{"compound": "CaAs2P (10-1)", "space_group": "P-1", "method": "r2SCAN+rVV10", "surface energy σ [J/m2]": 0.74}
{"compound": "BaAs2P", "space_group": "C2/m", "system": "(22-1) surface", "method": "r2SCAN+rVV10", "surface energy σ [J/m2]": 0.66}
{"compound": "Mn2Fe (101)", "space_group": "I4/mmm", "method": "r2SCAN", "surface energy σ [J/m2]": 1.98}
{"compound": "Ca6ZrO8 (311)", "space_group": "Fm-3m", "method": "r2SCAN", "surface energy σ [J/m2]": 1.42}
{"compound": "Zn3Al2S6", "space_group": "R3", "system": "(01-12) surface", "method": "r2SCAN", "surface energy σ [J/m2]": 0.72}
{"compound": "HoNiAl (10-10)", "space_group": "P-62m", "system": "no spin", "method": "r2SCAN", "surface energy σ [J/m2]": 1.60}
{"compound": "Sr5Cr3F19", "space_group": "P1", "system": "(211) surface", "method": "r2SCAN", "surface energy σ [J/m2]": 0.64}
{"compound": "Hf6TcFe5 (013)", "space_group": "Immm", "system": "no spin", "method": "r2SCAN", "surface energy σ [J/m2]": 2.86}
{"compound": "Ga2Se5 (20-1)", "space_group": "C2", "method": "r2SCAN", "surface energy σ [J/m2]": 0.04}
{"compound": "RbCu2I3 (131)", "space_group": "Cmcm", "method": "r2SCAN+rVV10", "surface energy σ [J/m2]": 0.22}
{"compound": "Y3N2 (01-15)", "space_group": "R-3m", "method": "r2SCAN", "surface energy σ [J/m2]": 1.05}
{"compound": "BiCo2O6 (2-1-12)", "space_group": "P-31m", "method": "r2SCAN", "surface energy σ [J/m2]": 0.97}
{"compound": "A15 Nb3Ga (111)", "method": "PBEsol", "surface energy σ [J/m2]": 2.17}
{"compound": "Ti3WC4 (01-18)", "space_group": "R-3m", "method": "r2SCAN", "surface energy σ [J/m2]": 1.60}
{"compound": "La2Au2Cd", "space_group": "P4/mbm", "system": "(201) surface", "method": "r2SCAN", "surface energy σ [J/m2]": 0.84}
{"compound": "Gd2NiO4 (102)", "space_group": "I4/mmm", "method": "r2SCAN+U", "remark": "perhaps lowered by a distortion", "surface energy σ [J/m2]": 0.99}
{"compound": "FeSi-type AuBe (201)", "method": "r2SCAN", "surface energy σ [J/m2]": 1.30}
{"compound": "CeCrN2 (103)", "space_group": "Pnma", "method": "r2SCAN", "surface energy σ [J/m2]": 1.65}
{"compound": "Rb2Mg3H8 (10-14)", "space_group": "R-3m", "method": "r2SCAN", "surface energy σ [J/m2]": 0.31}
{"compound": "double perovskite Ba2ScSbO6 (100)", "method": "r2SCAN", "surface energy σ [J/m2]": 1.23}
{"compound": "D011 nickel trialuminide (011)", "system": "no spin", "method": "r2SCAN", "surface energy σ [J/m2]": 1.39}
{"compound": "Ti3Mo2Si3", "space_group": "Amm2", "system": "(100) surface", "method": "r2SCAN", "surface energy σ [J/m2]": 1.95}
{"compound": "HfTa3Ga2 (110)", "space_group": "Fmm2", "method": "r2SCAN", "surface energy σ [J/m2]": 2.40}
{"compound": "IrSb2 (010)", "space_group": "P2_1/c", "method": "r2SCAN", "surface energy σ [J/m2]": 1.18}
{"compound": "Mo3Ir", "space_group": "Pm-3n", "system": "(100) surface", "method": "r2SCAN", "surface energy σ [J/m2]": 3.00}
{"compound": "Ca3NbO6", "space_group": "R-3", "system": "(11-20) surface", "method": "r2SCAN", "remark": "perhaps lowered by a distortion", "surface energy σ [J/m2]": 0.58}
{"compound": "Co8Zn (110)", "space_group": "I4/mmm", "method": "r2SCAN", "surface energy σ [J/m2]": 2.15}
{"compound": "ScAsTe", "space_group": "Pnma", "system": "(102) surface", "method": "r2SCAN", "remark": "may be polar", "surface energy σ [J/m2]": 0.59}
{"compound": "Ti6Ga2N (10-10)", "space_group": "P-3m1", "method": "r2SCAN", "surface energy σ [J/m2]": 1.89}
{"compound": "half-Heusler YNiBi (310)", "system": "no spin", "method": "PBEsol", "remark": "may be polar", "surface energy σ [J/m2]": 1.37}
{"compound": "Hg2P2O7·2H2O", "space_group": "P-1", "system": "(001) surface", "method": "r2SCAN+rVV10", "surface energy σ [J/m2]": 0.45}
{"compound": "Sr2Bi2S5 (100)", "space_group": "Pnma", "method": "r2SCAN+rVV10", "surface energy σ [J/m2]": 0.51}